{"formula": "loss of one O atom from adsorbed MoO₂F₂ to the Mo(110) surface, leaving MoOF₂* and O*, at a CO precoverage of 10.7 per nm²", "case": "supercell area of 1.12 nm²", "xc": "harmonic transition-state theory on rev-vdW-DF2", "remark": "this method missed its lab check on clean surfaces' barriers; the layer rearranges into a higher form than its reference, and a lower one may exist; may be too fast, as any rise to the separated fragments isn't counted", "log10(k_1/s⁻¹), forward step, T = 200 °C": 0.3, "log10(k_1/s⁻¹), forward step, T = 300 °C": 2.4, "log10(k_1/s⁻¹), forward step, T = 400 °C": 3.9}
{"formula": "the reaction Pt(CO)2* → Pt(CO)* + CO* on Pt(111)", "xc": "harmonic transition-state theory on RPBE//rev-vdW-DF2", "log10(k_1/s⁻¹), forward step, T = 200 °C": 10.4, "log10(k_1/s⁻¹), forward step, T = 300 °C": 10.8, "log10(k_1/s⁻¹), forward step, T = 400 °C": 11.1, "log10 k_b (s⁻¹ per site, unit coverages) at 300 °C": 10.0}
{"formula": "splitting of an acac ligand from adsorbed Ir(acac)3, giving adsorbed Ir(acac)2 and co-adsorbed acac, on the iridium (211) surface precovered with 1.1 acac per square nanometre", "case": "1.82 nm² cell, acac: acetylacetonate", "xc": "harmonic transition-state theory on RPBE//rev-vdW-DF2", "remark": "DFT didn't follow the whole path; may be too fast, as any rise to the separated fragments isn't counted; the reactant is unbound in this method, so this means little", "log10(k_1/s⁻¹), forward step, T = 200 °C": -0.2, "log10(k_1/s⁻¹), forward step, T = 300 °C": 2.1, "log10(k_1/s⁻¹), forward step, T = 400 °C": 3.8}
{"formula": "reaction SiHCl3* → SiCl3* + H* on Si-terminated CoSi2(111) precovered with 2.7 Me-amd per nm²", "case": "1.49 nm² cell, Me-amd: N,N'-dimethylacetamidinate", "xc": "harmonic transition-state theory on rev-vdW-DF2", "remark": "this method missed its lab check on clean surfaces' barriers; the layer has a lower arrangement that the search missed; the barrier may be too low, as DFT didn't follow the whole path; may be too fast, as any rise to the separated fragments isn't counted", "log10(k_1/s⁻¹), forward step, T = 200 °C": 9.6, "log10(k_1/s⁻¹), forward step, T = 300 °C": 10.2, "log10(k_1/s⁻¹), forward step, T = 400 °C": 10.6, "log10 of the probability of reaction per impinging gas molecule at 300 °C, provided the layer does not block it": -2.7}